Calculated properties

At the r2SCAN meta-GGA level, MgAl2O4 (Fd-3m) (spinel structure, in shear on (111) along [1-10], other stresses relaxed) (remark: past the first instability in r2SCAN) shows a distance between the Al-O neighbours that the load stretches most (at 45.5% shear strain) of 2.534 Å.